Calculated properties

Within r2SCAN, a Zn atom (bonded to 4 O; to 5 O without the defect; 2.13 Å from the defect) at an O vacancy holding one H (charge -1; as H on metal; the missing O was bonded to 1 Ga and 2 Zn; nearest metals Ga at 1.7 Å, Zn at 1.9 Å, Zn at 2.1 Å, Ga at 3.2 Å and Ga at 3.6 Å) in a-InGaZnO4 (remark: not checked against measurements; a learned potential made the glass; it may ionize in a larger cell; metals trap two of the electrons, and in HSE06 such forms are almost never as stable as charge +1; without the cell's charged background, about 0.2 eV higher per unit of positive charge; with the core hole its sign may differ) is found to have an initial-state Zn 1s core-level shift (CLS) from the mean Zn binding energy in the defect-free film of -0.17 eV and a defect-induced initial-state shift in the Zn 1s binding energy of the same atom of 0.44 eV.